According to PET-MAD-S 1.6+D3(BJ) (machine-learned potential), In7AlSb8 [R3m] (remark: without LO-TO splitting) has a highest Γ-point phonon frequency of 312 cm^-1.

At the BLYP level, TaNbWAg3 [Pm, No. 6] shows a density of states within about 0.2 eV of the Fermi energy of 0.824 states/eV per atom.